Crystal; Symmetry; Case; Method; Remark; Result
amorphous InGaO_x (In/Ga = 2/1); -; O atom (bonded to 3 In and 1 Ga at 1.89 to 2.44 Å), defect-free, melt-quenched sample 7; r²SCAN; "such values missed their lab check; a learned potential made the glass; the sign means little, as η is near 1"; "¹⁷O C_Q -2.31 MHz; η (EFG) 0.94"
Cl-adsorbed Rh(111) (θ = 1.3 Cl/nm², initially adsorbate-free surface); -; reaction HCl(g) → Cl(surface) + 1/2 H2(g), cell area 0.75 nm²; rev-vdW-DF2//r²SCAN+rVV10; "r2SCAN+rVV10 missed its lab check; its electronic state is in doubt; r2SCAN+rVV10's magnetism here may be an artefact"; mean energy change of the reaction on going from zero to this coverage -1.32 eV
amorphous phase of In-Ga-Zn-O with 3:2:1 cation stoichiometry; -; "In atom (bonded to 5 O; 3.42 Å from the defect) at interstitial H (charge -1; as a hydroxyl; nearest metals Ga at 2.6 Å, In at 2.7 Å, In at 2.8 Å, In at 3.0 Å and In at 3.4 Å)"; r²SCAN; "not checked against measurements; a learned potential made the glass; it may ionize in a larger cell; metals trap two of the electrons, and in HSE06 such forms are almost never as stable as charge +1; without the cell's charged background, about 0.2 eV higher per unit of positive charge; with the core hole its sign may differ"; "In 1s XPS binding energy shift (initial-state approximation) referenced to the mean of all In sites in the defect-free film 0.02 eV; initial-state In 1s core-level binding energy shift relative to the same atom in the defect-free structure 0.03 eV"
bare Ru(0001); -; "gain peak (mostly the rock of CH3 bonded to N; the highest in wavenumber of 3 such) in the infrared difference spectrum (after less before, reacting groups only, field normal to the surface, 20 cm-1 line width) of the step Hf(NMe2)4 → Hf(NMe2)3* + NMe2*, 1.0 nm² cell"; r²SCAN+rVV10; "such values missed their lab check in r2SCAN+rVV10; the product may have lower forms"; band position (harmonic approximation) 1269 cm⁻¹
bilayer of GaSe-type GaInSe2 (Se-Ga-In-Se from the bottom) on SnSe2 in AbC BaaB stacking; -; site letters run upward, cations lowercase and anions uppercase, layers constrained to equal in-plane lattice constants; HSE06-D3(BJ) on r²SCAN+rVV10 geometries; not checked against measurements; potential step ΔV (upper minus lower vacuum) -278.1 mV
diamond(100)-(2×1) whose dimer atoms each carry one H, with 1.0 HF adsorbed per nm²; -; cell area 1.01 nm²; r²SCAN+rVV10; "a rebuilt layer, which a real surface needn't reach; this method missed its lab check on level shifts"; change in vacuum level on surface modification, aligned to the potential in the slab interior 0.25 eV
molybdenite (MoS2); #194; Ge-for-Mo substitution; DD-RSH-CAM; -; double acceptor level (2-/-) below Ec 0.55 eV
a Ga dangling bond (backed by three N) near the interface of SiO2 on the polar faces of Al0.25Ga0.75N; -; 0.6 Å into the Al0.25Ga0.75N from interface 1, the metal face, (0001), of Al0.25Ga0.75N against SiO2, total charge 0, reaction: Ga• + H2O → Ga-OH + H; LC-ωPBE; "one path at one site in one model; the released atom ends up bonded, not free; the end is hardly a minimum; the products have a lower arrangement; not checked against measurements"; "barrier height for the reverse reaction 0.00 eV; reaction energy (negative = exothermic) 1.91 eV"
AlRu; #221; disorder due to antisite defects, Bragg–Williams S = 0.91 (1 perfect order, 0 complete disorder), ferromagnetic initial moments, no thermal vibrations, orientationally averaged, spin-up and spin-down channels conducting in parallel; LDA + Kubo-Greenwood on PBEsol geometries; "not checked against measurements; spin mixing could raise it"; residual electrical resistivity 45.3 micro-ohm cm
amorphous phase of In-Ga-Zn-O with 1:3:2 cation stoichiometry; -; "Zn atom (neighbours O at 1.94, 1.95 and 2.05 Å; H at 1.76 Å; nearest metal Zn at 2.62 Å; 1.76 Å from the defect) at an O vacancy holding two H (charge +2; as one H on metal and a hydroxyl; the missing O was bonded to 1 Ga and 3 Zn; nearest metals Zn at 1.8 Å, Zn at 1.9 Å, Ga at 2.2 Å, Zn at 2.9 Å and Ga at 3.3 Å)"; r²SCAN; "such values missed their lab check; a learned potential made the glass; the sign means little, as η is near 1"; "⁶⁷Zn C_Q -16.7 MHz; η (EFG) 0.90"
gaseous TeBr; -; name: tellurium monobromide; binary-encounter-Bethe (BEB) theory on G0W0 levels//ωB97X-D3(BJ); not checked against measurements; "ionization rate constant Kiz for Maxwellian electrons at Te = 2 eV 7.2e-16 m³/s; ionization rate constant Kiz for Maxwellian electrons at Te = 3 eV 4.5e-15 m³/s; ionization rate constant Kiz for Maxwellian electrons at Te = 5 eV 2.3e-14 m³/s; ionization rate constant Kiz for Maxwellian electrons at Te = 10 eV 9.5e-14 m³/s"
MoOCl4(g) + 4 Al(CH3)3(g) = Mo(s) + 4 Al(CH3)2Cl(g) + CO(g) + 3 CH4(g); -; -; r²SCAN+rVV10//rev-vdW-DF2; this method missed its lab check, putting depositions too far uphill; "electronic energy change of the reaction, ΔE -4.06 eV; ΔrG at 200 °C, pi = 1 bar for every gas -5.81 eV; ΔrG at 300 °C, pi = 1 bar for every gas -6.17 eV; ΔrG at 400 °C, pi = 1 bar for every gas -6.52 eV"
gas-phase dissociative ionization e⁻ + VCpF → VF + Cp⁺ + 2 e⁻; -; -; ωB97M-V//ωB97X-D3(BJ); "not checked against measurements; unsure, as CCSD(T) disagrees"; thermodynamic energy threshold E_thr at 0 K 12.87 eV
a-SiO2 with OH coverage of 4.1 nm⁻²; -; adsorbed product of the step O-H* + SiHMe(OEt)2 → O-SiHMe(OEt)* + EtOH, coverage 0.69 × 10¹⁴ cm⁻²; r²SCAN on r²SCAN+rVV10 geometries; "one small patch, and a learned potential made the glass; the surface is metastable, as it has a lower form; the product may have lower forms"; vacuum level (VL) shift due to the adsorbate, referenced to the adsorbate-free surface -0.06 eV
Zn occupying Si sites at the (131) twin plane in C54 TiSi2; -; solute density 1.37 per nm², axis labels chosen so that a < b < c; GGA-PBEsol; not checked against measurements; most-stable-site segregation energy, bulk TiSi2 same-site reference, negative when bound -0.51 eV
hydroxylated m-HfO2(-111) (terminal OH 2.3 nm⁻², bridging OH 2.3 nm⁻²) with 4.6 nm⁻² of OH then replaced by Cl; -; one impact of a neutral 25 eV Ar atom, straight down the normal, aimed 0.71 Å off the Cl atom sitting 1.5 Å above the top and 0.86 Å off the Hf atom sitting 0.8 Å below the top, slab at 0 K, at the point of strongest force on the projectile; RPBE on r²SCAN geometries; "not checked against measurements; one trajectory, not a mean"; potential energy relative to the slab at rest and the projectile at infinity 10.30 eV